Calculations on Zn₂SrSb₂ (space group No. 164) with r2SCAN+SOC (remark: The undoped crystal's own electrons and holes change the coefficient by 10 μV/K or more up to 10²⁰ per cm³ at 300 K, up to 10²⁰ at 600 K and up to 10²⁰ at 900 K, and the second set's often at heavier doping and lower temperature too. Those values, of which some even have their sign reversed, hang on the overlap, and on giving electrons and holes the same relaxation time. r2SCAN can close a real gap. HSE06 gives these bands a gap of 0.13 eV) yield an intrinsic carrier concentration at 300 K of 1.9e+19 cm^-3, an intrinsic carrier concentration at 600 K of 3.1e+19 cm^-3 and an intrinsic carrier concentration at 900 K of 4.6e+19 cm^-3.
Calculations on NaMgAs (space group P4/nmm) with HSE06+SOC yield an intrinsic carrier concentration at 900 K of 1e+15 cm^-3.
Calculations on AlSiP (space group No. 156) with HSE06+SOC yield an intrinsic carrier concentration at 900 K of 4.4e+15 cm^-3.
With r2SCAN+SOC, we obtain for CaSr₂P₄ (space group No. 43) (remark: The undoped crystal's own electrons and holes change the coefficient by 10 μV/K or more up to 10¹⁸ per cm³ at 900 K, and the second set's often at heavier doping and lower temperature too. Those values hang on the gap, and on giving electrons and holes the same relaxation time. r2SCAN usually makes a gap too narrow. HSE06 gives these bands a gap of 1.50 eV) an intrinsic carrier concentration at 600 K of 5.7e+15 cm^-3 and an intrinsic carrier concentration at 900 K of 4.2e+17 cm^-3.
Calculations on HfRhBi (space group F-43m) with HSE06+SOC yield an intrinsic carrier concentration at 600 K of 2e+16 cm^-3 and an intrinsic carrier concentration at 900 K of 5e+17 cm^-3.
Calculations on rock salt ScSb (space group No. 225) with r2SCAN+SOC (remark: The undoped crystal's own electrons and holes change the coefficient by 10 μV/K or more up to 10²¹ per cm³ at 300 K, up to 10²¹ at 600 K and up to 10²¹ at 900 K, and the second set's often at heavier doping and lower temperature too. Those values, of which some even have their sign reversed, hang on the overlap, and on giving electrons and holes the same relaxation time. r2SCAN can close a real gap. HSE06 gives these bands no gap) yield an intrinsic carrier concentration at 300 K of 7.6e+20 cm^-3, an intrinsic carrier concentration at 600 K of 7.8e+20 cm^-3 and an intrinsic carrier concentration at 900 K of 8.2e+20 cm^-3.
Calculations on In₂CuAgTe₂Se₂ (space group No. 5) with r2SCAN+SOC (remark: The undoped crystal's own electrons and holes change the coefficient by 10 μV/K or more up to 10¹⁸ per cm³ at 300 K, up to 10¹⁹ at 600 K and up to 10²⁰ at 900 K, and the second set's often at heavier doping and lower temperature too. Those values, of which some even have their sign reversed, hang on the gap, and on giving electrons and holes the same relaxation time. r2SCAN usually makes a gap too narrow. HSE06 gives these bands a gap of 0.65 eV) yield an intrinsic carrier concentration at 300 K of 9.3e+16 cm^-3, an intrinsic carrier concentration at 600 K of 1.4e+18 cm^-3 and an intrinsic carrier concentration at 900 K of 5.1e+18 cm^-3.
Calculations on LiSi (space group I41/a) with HSE06+SOC yield an intrinsic carrier concentration at 300 K of 1.1e+17 cm^-3, an intrinsic carrier concentration at 600 K of 3.8e+18 cm^-3 and an intrinsic carrier concentration at 900 K of 2e+19 cm^-3.
With HSE06+SOC, we obtain for skutterudite RhAs₃ an intrinsic carrier concentration at 300 K of 7.9e+17 cm^-3, an intrinsic carrier concentration at 600 K of 5.3e+18 cm^-3 and an intrinsic carrier concentration at 900 K of 1.5e+19 cm^-3.
With r2SCAN+SOC, we obtain for high-temperature Ru₂Ge₃ (remark: The undoped crystal's own electrons and holes change the coefficient by 10 μV/K or more up to 10¹⁸ per cm³ at 600 K and up to 10¹⁹ at 900 K, and the second set's often at heavier doping and lower temperature too. Those values hang on the gap, and on giving electrons and holes the same relaxation time. HSE06 gives these bands a gap of 0.78 eV) an intrinsic carrier concentration at 300 K of 3.9e+15 cm^-3, an intrinsic carrier concentration at 600 K of 9.9e+17 cm^-3 and an intrinsic carrier concentration at 900 K of 8.4e+18 cm^-3.
With HSE06+SOC, we obtain for BiZnSr₂P (space group No. 11) an intrinsic carrier concentration at 600 K of 5.9e+16 cm^-3 and an intrinsic carrier concentration at 900 K of 1.1e+18 cm^-3.
Calculations on RhPSe (space group P213) with HSE06+SOC yield an intrinsic carrier concentration at 900 K of 7.2e+15 cm^-3.
Calculations on AlGaCu₂Se₄ (space group No. 82) with r2SCAN+SOC (remark: The undoped crystal's own electrons and holes change the coefficient by 10 μV/K or more up to 10¹⁸ per cm³ at 900 K, and the second set's often at heavier doping and lower temperature too. Those values hang on the gap, and on giving electrons and holes the same relaxation time. r2SCAN usually makes a gap too narrow. HSE06 gives these bands a gap of 1.73 eV) yield an intrinsic carrier concentration at 600 K of 1.7e+15 cm^-3 and an intrinsic carrier concentration at 900 K of 8.9e+16 cm^-3.
Calculations on AlCoMnTa (space group No. 216) with HSE06+SOC yield an intrinsic carrier concentration at 900 K of 1e+17 cm^-3.
With r2SCAN+SOC, we obtain for SnGeS₂ (space group No. 26) (remark: The undoped crystal's own electrons and holes change the coefficient by 10 μV/K or more up to 10¹⁸ per cm³ at 900 K, and the second set's often at heavier doping and lower temperature too. Those values hang on the gap, and on giving electrons and holes the same relaxation time. r2SCAN usually makes a gap too narrow. HSE06 gives these bands a gap of 1.28 eV) an intrinsic carrier concentration at 600 K of 1.7e+15 cm^-3 and an intrinsic carrier concentration at 900 K of 1.3e+17 cm^-3.
With r2SCAN+SOC, we obtain for In7RhGeO8 (space group F-43m) (remark: The undoped crystal's own electrons and holes change the coefficient by 10 μV/K or more up to 10¹⁹ per cm³ at 900 K, and the second set's often at heavier doping and lower temperature too. Those values hang on the gap, and on giving electrons and holes the same relaxation time. r2SCAN usually makes a gap too narrow. HSE06 gives these bands a gap of 1.66 eV; The holes are so heavy that they may hop rather than move in bands, which the calculation assumes) an intrinsic carrier concentration at 900 K of 2.3e+17 cm^-3.
With r2SCAN+SOC, we obtain for CuCaSb (space group No. 194) (remark: The undoped crystal's own electrons and holes change the coefficient by 10 μV/K or more up to 10¹⁹ per cm³ at 300 K, up to 10²⁰ at 600 K and up to 10²⁰ at 900 K, and the second set's often at heavier doping and lower temperature too. Those values, of which some even have their sign reversed, hang on the overlap, and on giving electrons and holes the same relaxation time. r2SCAN can close a real gap. HSE06 gives these bands a gap of 0.11 eV) an intrinsic carrier concentration at 300 K of 2.7e+19 cm^-3, an intrinsic carrier concentration at 600 K of 5.4e+19 cm^-3 and an intrinsic carrier concentration at 900 K of 9.6e+19 cm^-3.
Calculations on ZnPo (space group F-43m) with r2SCAN+SOC (remark: The undoped crystal's own electrons and holes change the coefficient by 10 μV/K or more up to 10¹⁹ per cm³ at 300 K, up to 10¹⁹ at 600 K and up to 10²⁰ at 900 K, and the second set's often at heavier doping and lower temperature too. Those values, of which some even have their sign reversed, hang on the gap, and on giving electrons and holes the same relaxation time. r2SCAN can close a real gap. HSE06 gives these bands no gap) yield an intrinsic carrier concentration at 300 K of 1.2e+18 cm^-3, an intrinsic carrier concentration at 600 K of 3.9e+18 cm^-3 and an intrinsic carrier concentration at 900 K of 8.3e+18 cm^-3.
Calculations on tetragonal AgO with r2SCAN+SOC (remark: The undoped crystal's own electrons and holes change the coefficient by 10 μV/K or more up to 10¹⁹ per cm³ at 300 K, up to 10²⁰ at 600 K and up to 10²¹ at 900 K, and the second set's often at heavier doping and lower temperature too. Those values, of which some even have their sign reversed, hang on the gap, and on giving electrons and holes the same relaxation time. r2SCAN usually makes a gap too narrow. HSE06 gives these bands a gap of 0.89 eV) yield an intrinsic carrier concentration at 300 K of 2e+18 cm^-3, an intrinsic carrier concentration at 600 K of 4.8e+19 cm^-3 and an intrinsic carrier concentration at 900 K of 1.7e+20 cm^-3.
Calculations on In₄HgP₄S (space group No. 160) with r2SCAN+SOC (remark: The undoped crystal's own electrons and holes change the coefficient by 10 μV/K or more up to 10¹⁸ per cm³ at 900 K, and the second set's often at heavier doping and lower temperature too. Those values hang on the gap, and on giving electrons and holes the same relaxation time. r2SCAN usually makes a gap too narrow. HSE06 gives these bands a gap of 1.16 eV) yield an intrinsic carrier concentration at 600 K of 6.5e+15 cm^-3 and an intrinsic carrier concentration at 900 K of 1.6e+17 cm^-3.
Calculations on cuprite (Cu₂O) with HSE06+SOC yield an intrinsic carrier concentration at 900 K of 7.9e+14 cm^-3.
Calculations on TiBaN₂ (space group No. 129) with HSE06+SOC yield an intrinsic carrier concentration at 900 K of 3.9e+15 cm^-3.
With r2SCAN+SOC, we obtain for WSe₂ (space group No. 187) (remark: The undoped crystal's own electrons and holes change the coefficient by 10 μV/K or more up to 10¹⁸ per cm³ at 900 K, and the second set's often at heavier doping and lower temperature too. Those values hang on the gap, and on giving electrons and holes the same relaxation time. r2SCAN usually makes a gap too narrow. HSE06 gives these bands a gap of 1.42 eV) an intrinsic carrier concentration at 600 K of 2.5e+15 cm^-3 and an intrinsic carrier concentration at 900 K of 1.9e+17 cm^-3.
Calculations on GaGeSb (space group No. 164) with HSE06+SOC yield an intrinsic carrier concentration at 300 K of 4.3e+19 cm^-3, an intrinsic carrier concentration at 600 K of 5.8e+19 cm^-3 and an intrinsic carrier concentration at 900 K of 7.7e+19 cm^-3.